Simulation summary

Calculations on Nb$_5$WCo$_4$ (P4/mmm) with PET-OMat-S (machine-learned potential) (remark: doubtful: it relaxed to a cell whose proportions differ from the given one's by over 8%; without LO-TO splitting) yield a highest zone-center phonon of 240 cm⁻¹.

Calculations on LiO$_2$Cl (Cmcm) with LDA (remark: doubtful: it relaxed to a cell whose proportions differ from the given one's by over 8%; without LO-TO splitting) yield a highest zone-center phonon of 786 cm⁻¹.